{"formula": "isolated Fe adatom on single-layer hexagonal BN", "xc": "r2SCAN+rVV10", "nearest-neighbour distance to N at the preferred adsorption site [angstrom]": 2.21, "height above the topmost atom of the clean surface at the most stable adsorption site [angstrom]": 2.35, "q_Bader at the most stable adsorption site [e]": 0.12, "absolute Hirshfeld spin moment of the adatom at its most stable site [μB]": 3.93}
{"formula": "single Os adatom on clean GaN(10-10)", "xc": "r2SCAN+rVV10", "remark": "functionals disagree on its spin", "shortest adatom–N bond length at the saddle point of the hop with the lowest activation energy [angstrom]": 1.83, "saddle-point height over the outermost atom of the clean surface, lowest-energy hopping path [angstrom]": 1.55, "net atomic charge from Bader analysis at the saddle of the easiest hop [e]": 0.28, "abs(μ_spin) on the adatom (Hirshfeld, easiest-hop saddle) [μB]": 2.76}
{"formula": "Mn (isolated adatom) on TaN (cubic phase, bare (100) surface, distorted)", "xc": "rev-vdW-DF2", "remark": "a soft, vacancy-free slab, unlike the real crystal", "nearest-neighbour distance to N at the preferred adsorption site [angstrom]": 1.91, "height above the topmost atom of the clean surface at the most stable adsorption site [angstrom]": 1.41, "q_Bader at the most stable adsorption site [e]": 0.15, "absolute Hirshfeld spin moment of the adatom at its most stable site [μB]": 3.81}
{"formula": "single In adatom on clean ZrN(100)", "xc": "r2SCAN+rVV10", "remark": "the program warned about an electronic state", "shortest adatom–N bond length at the saddle point of the hop with the lowest activation energy [angstrom]": 2.89, "saddle-point height over the outermost atom of the clean surface, lowest-energy hopping path [angstrom]": 2.37, "net atomic charge from Bader analysis at the saddle of the easiest hop [e]": -0.23, "abs(μ_spin) on the adatom (Hirshfeld, easiest-hop saddle) [μB]": 0.00}